Q: What does r2SCAN+rVV10 give for Cu(001) on La2O3(0001) (A-type sesquioxide structure)?
A: The spacing is 2.03 Å.